Task: estimate the DFT-r2SCAN result for the C-H pair (interstitial C and interstitial H) in Ru (P63/mmc) (96-site supercell, 3.49 Å apart, sharing 1 host neighbour, C beside 6 Ru, H beside 6 Ru) (remark: not checked against measurements).
Answer: binding energy of the complex (positive if association is favoured) -0.039 eV